DFT results

the reaction Rh(acac)2* → Rh(acac)* + acac* on Rh(100), acac: acetylacetonate by harmonic transition-state theory on r2SCAN+rVV10//rev-vdW-DF2 (remark: the same calculation in rev-vdW-DF2 missed its lab check on barriers; DFT didn't follow the whole path) → log10 of the forward rate constant in s⁻¹ at 200 °C 5.8, log10 of the forward rate constant in s⁻¹ at 300 °C 7.3, log10 of the forward rate constant in s⁻¹ at 400 °C 8.3, log10 of the backward rate constant in site⁻¹ s⁻¹ at 300 °C and unit coverages 5.4
Al_Si near the SiO₂/Al₀.₂₅Ga₀.₇₅N heterointerface on the polar faces, 1.9 Å into the amorphous SiO2 from interface 2, the N face, (000-1), of Al0.25Ga0.75N against SiO2, at a site bonded to 1 N + 3 O by HSE06 (remark: one site in one model; this method missed its lab check) → Fermi contact coupling of 14N at the atom carrying the most spin, charge state 0 31.2 MHz
bare tetragonal SrTiO3(001), SrO-ended, recoil ejection of Sr from the surface, kick along the outward normal to the Sr atom, which has 8 Sr-O bonds to the surface and lies 0.19 Å below the highest atom, 1.21 nm² cell at 0 K by r2SCAN molecular dynamics (remark: not checked against measurements) → threshold recoil energy 11.4 eV, ratio of the threshold recoil energy Tth to the fixed-atom removal energy E_rem 1.04
amorphous InGaZnO4 of low density (5.53 g/cm³), O atom (bonded to 2 In and 1 Ga; 2.88 Å from the defect) at an O vacancy with one H 2.2 Å away (charge -1; as H on metal; the missing O was bonded to 2 In and 1 Ga; the metals nearest to the vacant site are In at 1.4 Å, In at 1.9 Å, Ga at 2.9 Å, Zn at 3.0 Å and Ga at 3.1 Å) by r2SCAN (remark: not checked against measurements; a learned potential made the glass; it may ionize in a larger cell; metals trap two of the electrons, and in HSE06 such forms are almost never as stable as charge +1; without the cell's charged background, about 0.2 eV higher per unit of positive charge; with the core hole its sign may differ) → initial-state O 1s binding energy relative to the average for oxygen in the defect-free film -0.59 eV, initial-state ΔBE(O 1s) vs. the same atom without the defect -0.14 eV
amorphous In-Zn oxide (In:Zn = 2:1), O atom (neighbours Zn at 1.96 Å (which has 5 O), In at 2.07 Å (5 O), In at 2.25 Å (6 O), In at 2.30 Å (6 O)), defect-free, quenched sample 5, 1 eV broadening, energy scale calibrated to ZnO's measured peak by r2SCAN with a full core hole (remark: such values missed their lab check; a learned potential made the glass) → oxygen K-edge XAS onset (0.25 Mb cross-section threshold) 531.69 eV, center of gravity of the O K-edge absorption from 528 to 548 eV 538.41 eV, E_peak (O K-edge XAS, peak 1 of 4) 534.6 eV, O K-edge NEXAFS peak energy (2nd peak out of 4) 538.8 eV, O K-edge XAS peak energy E_peak (3rd of 4) 543.1 eV, 4th peak energy in O K-XANES (of 4 peaks) 545.6 eV
monoclinic (P21/c) HfO2 with Ce on 12.5% of the cation sites, clamped to the polar phase's (001) plane at -2% biaxial strain, in its own lowest orientation, one quasi-random Hf28Ce4O64 cell by LDA (remark: not checked against measurements; the monoclinic phase is strongly distorted) → relative energy with respect to the ferroelectric Pca2_1 film -3.2 meV per formula unit
β-ZrF4(-111), reaction Zr(HCOO)3* + F* → Zr vacancy + ZrF(HCOO)3(g) at a top Zr atom (originally bonded to 6 F), 1.80 nm² cell by rev-vdW-DF2//r2SCAN+rVV10 (remark: not checked against measurements) → desorption energy of the volatile etch product 2.47 eV
HZO (HfZrO₄) (Pc, No. 7), Ti(Hf)-F(O) complex, polar orthorhombic phase, Hf and Zr in alternate (001) planes, charge 0, spin 1/2, on the O site with 2 Hf and 1 Zr at a mean 2.11 Å, about C1 symmetry, nucleus: Hf with 7 O at 2.02 to 2.29 Å, 3.72 Å from the atom with the most spin by r2SCAN on HSE06 geometries → spin-up minus spin-down electron count in the atom's Voronoi cell 0.003 electrons
amorphous InGaZnO_x (In/Ga/Zn molar ratio 1/4/1), Ga atom (with a share of the trapped electrons; neighbours O at 1.90, 1.91 and 1.97 Å; nearest metal In at 2.93 Å; 3.04 Å from the defect) at interstitial H (charge -1; as a hydroxyl; nearest metals Ga at 2.4 Å, In at 2.7 Å, Ga at 3.0 Å, Ga at 3.3 Å and Ga at 3.4 Å) by r2SCAN (remark: such values missed their lab check; a learned potential made the glass; metals trap two of the electrons, and in HSE06 such forms are almost never as stable as charge +1; includes a lasting rearrangement of the glass) → gallium-71 quadrupolar coupling C_Q 15.0 MHz, quadrupolar asymmetry 0.54
VN (P-6m2), Pt migration by the interstitial mechanism by r2SCAN → net atomic charge of Pt from Bader analysis, lowest-energy state 0.08 e, magnetic moment of Pt in the lowest-energy state 0 μB, ground-state relaxation volume 24.7 Å³, d_min(Pt-N) in the lowest-energy configuration 1.98 Å, d_min(Pt-V) in the lowest-energy configuration 2.19 Å
InGaZnO4 (R3m) with Sb on 4% of the Zn sites (4.9×10²⁰ cm⁻³), crystal with Ga and Zn in separate layers, periodic array of neutral dopants, at the undoped r2SCAN lattice, site symmetry m, no spin-orbit coupling by TASK on r2SCAN geometries (remark: not checked against measurements) → Fermi level position above the CBM 0.610 eV
rutile SnO2 (P42/mnm), interstitial Cu, charge +2, 1 unpaired electron, no free-carrier scattering, 1e20 defects/cm³, averaged over directions by HSE06 (partly with r2SCAN force constants) + T-matrix and Boltzmann transport (remark: the same calculation in r2SCAN missed its lab check on dopants that give free carriers; the defect's scattering is probably a little low; leaves out scattering by the defect's spin or reorientation) → κL (300 K, boundary MFP 20 nm) 9.41 W/(m K), κL (300 K, boundary MFP 100 nm) 15.4 W/(m K), κL (300 K, boundary MFP 1000 nm) 22.8 W/(m K)